CuAlTe2 [I-42d] was studied in r2SCAN+rVV10, where its percent change in lattice parameter a per 1% change in volume equals 0.34 and its percentage lattice strain Δc/c at 1% volume dilatation equals 0.32.

Sr8RhSi2O14 [C2] was studied in hybrid DFT (HSE06), where its high-frequency relative permittivity equals 3.46, its refractive index n equals 1.86, its birefringence equals 0.028, its below-gap reflectance equals 0.090 and its electronic polarizability α_e equals 39.1 Å³ per formula unit.